Fe_Hf in monoclinic HfO2 (P21/c) (charge +2, spin 3, about C1 symmetry, nucleus: O with 1 Fe at 1.85 Å and 2 Hf at 2.10 Å, 1.85 Å from the atom with the most spin) was studied in HSE06 (remark: a lower, rearranged state exists), where its isotropic part of the ¹⁷O hyperfine tensor equals -2.31 MHz, its electron–nuclear dipolar coupling constant T for ¹⁷O (A∥ = A_iso + 2T) equals 3.31 MHz, its ¹⁷O quadrupolar coupling constant CQ equals -5.61 MHz, its asymmetry parameter η equals 0.15, its atomic spin population (Voronoi partitioning) equals -0.013 electrons and its s-projected spin magnetization within the atom's PAW sphere equals 0.001 electrons.

Interstitial O in beta-Ga2O3 (C2/m) (charge -1, spin 1/2, about Ci symmetry, nucleus: O with 2 Ga at 2.00 Å and 2 O at 2.13 Å, part of the defect and with the most spin) was studied in DD-PBE0 on HSE06 geometries (remark: this charge is never the stable one), where its isotropic part of the ¹⁷O hyperfine tensor equals -44.1 MHz, its electron–nuclear dipolar coupling constant T for ¹⁷O (A∥ = A_iso + 2T) equals -118 MHz, its ¹⁷O quadrupolar coupling constant CQ equals -10.2 MHz and its atomic spin population (Voronoi partitioning) equals 0.705 electrons.